Computed values

Crystal, Case, Method, Remark, Dispersion (1 s.d.) of zinc 2p core-level shifts among the 14 such sites occupied by zinc [eV]
amorphous In-Ga-Zn oxide (In:Ga:Zn = 1:3:2), nearest metal to an H on metal at interstitial H (charge -1), r²SCAN ΔSCF, not checked against measurements; a learned potential made the glass; some sites aren't minima in HSE06; some sites include a lasting rearrangement of the glass; most sites probably have a lower form, 0.22